Task: estimate the GGA-PBEsol result for LiLuTe2 in P-3m1.
Answer: volume per atom 26 Å³ per atom

Q: What does r²SCAN give for Pb at the Al position (next to 8 Al and 4 Cu) in CuAl<sub>7</sub> in Cm, #8 (substitution level 1/42)?
A: The lattice parameter a is 5.586 Å, the lattice parameter b is 18.41 Å, the unit-cell parameter c is 2.820 Å, the doped-site bond distance d<sub>avg</sub>, averaged over the 12 nearest neighbours is 2.930 Å and the change in cell volume per atom is 2.045 %.

Q: What does PET-OMat-S+D3(BJ) (machine-learned potential) give for Ge at the In position (site 1 of 7) in a sheet of In<sub>7</sub>GaSe<sub>5</sub>S<sub>3</sub> (substitution level 1/14)?
A: The energy of substitution is 0.9 eV.

Task: estimate the r²SCAN+SOC result for the (110) surface of RhPtPd2Ga2 in Pmc21 (7.2 Å film).
Answer: density of electronic states g(E) within roughly 0.2 eV on either side of the Fermi level 0.555 states/eV per atom

Q: What does r²SCAN give for the (001) surface of MgGa in Cmcm (10.3 Å film)?
A: The surface energy γ is 1.0 J/m².

Q: What does GGA-PBEsol give for a neutral missing Si atom in MgY<sub>2</sub>SiO<sub>6</sub> in R-3, #148 (periodic cell with 40 atoms)?
A: The net magnetic moment of the simulation cell (spin only) is 4 Bohr magnetons and the largest on-site spin moment is 0.423 Bohr magnetons.

Task: estimate the WC result for a neutral H interstitial defect in ordered Hg<sub>0.2</sub>Zn<sub>0.8</sub>S in I-4, #82 (vs. pure elements, 30 atoms/cell) (remark: doubtful: it includes the strain energy of another functional's geometry).
Answer: E<sub>form</sub> 1.8 eV

Q: What does GGA-PBEsol give for a neutral Ge-on-Sb antisite in Au2GeSb in R-3m (28-atom cell, from the pure elements)?
A: The E<sub>form</sub> is 0.3 eV.

Task: estimate the GGA-PBEsol result for a (010) slab of Mo<sub>2</sub>AsS<sub>2</sub> in P2<sub>1</sub>/m, #11 (d<sub>slab</sub> = 7.9 Å).
Answer: workfunction 4.6 eV

Task: estimate the r²SCAN+D3(BJ) result for In<sub>2</sub>SeS<sub>4</sub> in C2/m, #12.
Answer: calculated band gap E<sub>g</sub> 1.2 eV

Q: What does HSE give for a (001) slab of CaAs<sub>2</sub> in Pnma, #62 (d<sub>slab</sub> = 10.4 Å)?
A: The calculated band gap E<sub>g</sub> is 0.0 eV.

Task: estimate the r²SCAN result for a (001) slab of IrPTe in P2<sub>1</sub>/c, #14 (d<sub>slab</sub> = 6.0 Å).
Answer: surface energy γ 1.0 J/m²

Q: What does DFT-LDA give for a two-dimensional (2D) nanosheet of TaWReS<sub>6</sub> in Cm, #8 (number of layers: 1) (remark: doubtful: it includes the strain energy of another functional's geometry)?
A: The ΔE<sub>f</sub> is -1.0 eV per atom.

Q: What does MACE-MPA-0 (machine-learned potential) give for Pt substituting for Ni in Mg2Ni3B in R-3m (1 in 12)?
A: The energy of substitution is -0.9 eV.

Q: What does rev-vdW-DF2 give for a sheet of SnSeTe (remark: doubtful)?
A: The workfunction is 5.6 eV.

Task: estimate the r²SCAN result for a neutral Se antisite on the Pb site (next to 6 Se) in Pb<sub>3</sub>Sn<sub>2</sub>SSe<sub>4</sub> in I4/mmm, #139 (vs. pure elements, 30 atoms/cell).
Answer: E<sub>form</sub> 2.4 eV

Q: What does MACE-MPA-0 (machine-learned potential) give for Ge substituting for Sn in MgTl2SnS4 in I-42m (1 in 4)?
A: The energy of substitution is -0.1 eV.

Q: What does MACE-MPA-0 (machine-learned potential) give for Mg<sub>2</sub>ScZn in I4/mmm, #139?
A: The Hill shear modulus is 28.85 GPa, the isotropic Young's modulus in the Voigt–Reuss–Hill (VRH) scheme is 72.09 GPa, the elastic constant C<sub>11</sub> is 88.53 GPa, the elastic constant C<sub>12</sub> is 15.40 GPa, the elastic constant C<sub>13</sub> is 41.04 GPa and the elastic constant C<sub>33</sub> is 59.73 GPa.

Task: estimate the optB86b-vdW result for Te at the As position (site 5 of 7) in InGa<sub>6</sub>As<sub>7</sub> in Cm, #8 (substitution level 1/21).
Answer: calculated occupied-unoccupied gap 0.000 eV

Task: estimate the optPBE-vdW result for Cd at the Mg position in Mg<sub>2</sub>PdAu<sub>6</sub> in C2/m, #12 (substitution level 1/8).
Answer: density of electronic states g(E) within roughly 0.4 eV on either side of the Fermi level 0.293 states/eV per atom

Task: estimate the AM05 result for a two-dimensional (2D) nanosheet of ZrF<sub>4</sub> in Ccce, #68 (layer count 2).
Answer: calculated band gap E<sub>g</sub> 5.5 eV

Q: What does PBEsol+DMFT give for a (10-11) slab of CoAs<sub>2</sub>O<sub>6</sub> in P-31m, #162 (d<sub>slab</sub> = 6.1 Å) (remark: not the ground state)?
A: The largest long-lived d-shell local moment in the paramagnetic state is 2.950 Bohr magnetons and the maximum equal-time d-shell moment is 2.962 Bohr magnetons.

Q: What does r²SCAN give for Ti<sub>3</sub>Ir<sub>2</sub>CuGaAl<sub>2</sub> in Amm2, #38?
A: The ΔE<sub>f</sub> is -0.8 eV per atom.

Task: estimate the GGA-PBEsol result for vanadium at the Al position in B2 FeAl (substitution level 1/16) (remark: doubtful).
Answer: net magnetic moment of the simulation cell (spin only) 9.368 Bohr magnetons